Computed values

At the r²SCAN+rVV10//rev-vdW-DF2 level, the reaction Ir(MeCp)(chd)(g) + 12 (CH3)2NNH2(g) → Ir(s) + 12 CH3NCH2(g) + 12 HCN(g) + 39/2 H2(g) (chd: 1,3-cyclohexadiene) (remark: this method missed its lab check, putting depositions too far uphill) shows a reaction energy without zero-point or thermal corrections of 24.70 eV, a Δ_rG at 200 °C, p_i = 1 bar for every gas of -2.37 eV, a Δ_rG at 300 °C, p_i = 1 bar for every gas of -6.82 eV and a Δ_rG at 400 °C, p_i = 1 bar for every gas of -11.33 eV.

According to r²SCAN+rVV10//rev-vdW-DF2, the reaction Ru(C6H6)(tmm)(g) + 4 O2(g) → Ru(s) + C6H6(g) + 4 CO2(g) + 3 H2(g) (tmm: trimethylenemethane) (remark: this method missed its lab check, putting depositions too far uphill) has a reaction energy without zero-point or thermal corrections of -16.93 eV, a Δ_rG at 200 °C, p_i = 1 bar for every gas of -19.00 eV, a Δ_rG at 300 °C, p_i = 1 bar for every gas of -19.34 eV and a Δ_rG at 400 °C, p_i = 1 bar for every gas of -19.69 eV.

At the r²SCAN+rVV10//rev-vdW-DF2 level, the reaction Mo(PhEt)2(g) + 1/4 (CH3)3CNH2(g) → Mo(s) + 11/2 CH3CCH(g) + 1/4 CH3CN(g) (PhEt: ethylbenzene) (remark: this method missed its lab check, putting depositions too far uphill) shows a reaction energy without zero-point or thermal corrections of 10.94 eV, a Δ_rG at 200 °C, p_i = 1 bar for every gas of 6.21 eV, a Δ_rG at 300 °C, p_i = 1 bar for every gas of 5.33 eV and a Δ_rG at 400 °C, p_i = 1 bar for every gas of 4.46 eV.

According to optB88-vdW//rev-vdW-DF2, the reaction MoCl5(g) + 2 SiHCl3(g) + 9/2 H2(g) → MoSi2(s) + 11 HCl(g) (remark: this method missed its lab check, putting depositions too far uphill) has a reaction energy without zero-point or thermal corrections of 4.64 eV, a Δ_rG at 200 °C, p_i = 1 bar for every gas of 2.35 eV, a Δ_rG at 300 °C, p_i = 1 bar for every gas of 1.88 eV and a Δ_rG at 400 °C, p_i = 1 bar for every gas of 1.41 eV.

At the r²SCAN+rVV10//rev-vdW-DF2 level, the reaction Rh(hfac)(CO)2(g) + 2 CH3OH(g) → Rh(s) + 3/2 C2H2(g) + 6 CO(g) + 6 HF(g) (hfac: hexafluoroacetylacetonate) (remark: this method missed its lab check, putting depositions too far uphill) shows a reaction energy without zero-point or thermal corrections of 7.82 eV, a Δ_rG at 200 °C, p_i = 1 bar for every gas of -0.58 eV, a Δ_rG at 300 °C, p_i = 1 bar for every gas of -2.15 eV and a Δ_rG at 400 °C, p_i = 1 bar for every gas of -3.73 eV.

According to RPBE//rev-vdW-DF2, the reaction Ni(iPr-dad)2(g) + SiCl4(g) + 2 H2(g) → NiSi(s) + 2 CH3C(CH2)NH2(g) + 2 CH2CNH(g) + 3 C2H4(g) + 4 HCl(g) (iPr-dad: 1,4-diisopropyl-1,4-diazabutadiene) (remark: this method missed its lab check, putting depositions too far uphill) has a reaction energy without zero-point or thermal corrections of 5.74 eV, a Δ_rG at 200 °C, p_i = 1 bar for every gas of -0.81 eV, a Δ_rG at 300 °C, p_i = 1 bar for every gas of -2.06 eV and a Δ_rG at 400 °C, p_i = 1 bar for every gas of -3.29 eV.

According to r²SCAN+rVV10//rev-vdW-DF2, the reaction Ru(acac)2(CO)2(g) + AlCl3(g) + 5/2 H2(g) → RuAl(s) + 2 CH3CCC(CH3)O(g) + 2 CO(g) + 3 HCl(g) + 2 H2O(g) (acac: acetylacetonate) (remark: this method missed its lab check, putting depositions too far uphill) has a reaction energy without zero-point or thermal corrections of 8.27 eV, a Δ_rG at 200 °C, p_i = 1 bar for every gas of 4.23 eV, a Δ_rG at 300 °C, p_i = 1 bar for every gas of 3.42 eV and a Δ_rG at 400 °C, p_i = 1 bar for every gas of 2.62 eV.

At the rev-vdW-DF2 level, the reaction 5/2 RuSi(s) + Ru(CO)5(g) → 5/2 SiO2(s) + 7/2 Ru(s) + 5 C(s) (remark: this method missed its lab check, putting depositions too far uphill) shows a reaction energy without zero-point or thermal corrections of -12.07 eV, a Δ_rG at 200 °C, p_i = 1 bar for every gas of -10.03 eV, a Δ_rG at 300 °C, p_i = 1 bar for every gas of -9.64 eV and a Δ_rG at 400 °C, p_i = 1 bar for every gas of -9.24 eV.

At the r²SCAN+rVV10//rev-vdW-DF2 level, the reaction 4 CuAl2(s) + AlH3(N(CH3)3)(g) → Al4C3(s) + 4 CuAl(s) + AlN(s) + 6 H2(g) (remark: this method missed its lab check, putting depositions too far uphill) shows a reaction energy without zero-point or thermal corrections of -3.40 eV, a Δ_rG at 200 °C, p_i = 1 bar for every gas of -6.79 eV, a Δ_rG at 300 °C, p_i = 1 bar for every gas of -7.28 eV and a Δ_rG at 400 °C, p_i = 1 bar for every gas of -7.78 eV.